Na3CrO3F3 (P1)
functional: r²SCAN+rVV10
formation energy: -2.42 eV per atom